Computed values

InMnRh2 (space group Fm-3m) was studied in r2SCAN, where its permittivity at 633 nm (ε1) equals 0.17 and its permittivity at 633 nm (ε2) equals 19.

Within r2SCAN, CGaNSc3 (space group P-3m1) is found to have a permittivity at 633 nm (ε1) of -0.20 and a permittivity at 633 nm (ε2) of 13.

SSbSc2 (space group R3m) was studied in r2SCAN, where its permittivity at 633 nm (ε1) equals 4.2 and its permittivity at 633 nm (ε2) equals 15.

As2BaMnRu (space group I-4m2) was studied in r2SCAN, where its permittivity at 633 nm (ε1) equals 2.7 and its permittivity at 633 nm (ε2) equals 12.

Within r2SCAN, MoPd3Pt4 (space group I4/mmm) is found to have a permittivity at 633 nm (ε1) of -17 and a permittivity at 633 nm (ε2) of 27.

AuMg2Zn3 (space group Fmmm) was studied in r2SCAN, where its permittivity at 633 nm (ε1) equals -9.8 and its permittivity at 633 nm (ε2) equals 18.

Within r2SCAN, Zr2Zn16Ga (space group R3m) is found to have a permittivity at 633 nm (ε1) of 7.1 and a permittivity at 633 nm (ε2) of 28.

Co2Ga9Sr (space group P6/mmm) was studied in r2SCAN, where its permittivity at 633 nm (ε1) equals 0.64 and its permittivity at 633 nm (ε2) equals 38.

Within r2SCAN, Al2Mg3Sr (space group C2/m) is found to have a permittivity at 633 nm (ε1) of -5.7 and a permittivity at 633 nm (ε2) of 24.

Within r2SCAN, Sc4CuZn (space group P4/mmm) is found to have a permittivity at 633 nm (ε1) of -0.21 and a permittivity at 633 nm (ε2) of 14.

Within r2SCAN, CaAg4Al4 (space group I4/m) is found to have a permittivity at 633 nm (ε1) of -2.7 and a permittivity at 633 nm (ε2) of 30.

Within r2SCAN, AgPt5Sc6 (space group Immm) is found to have a permittivity at 633 nm (ε1) of -5.9 and a permittivity at 633 nm (ε2) of 6.0.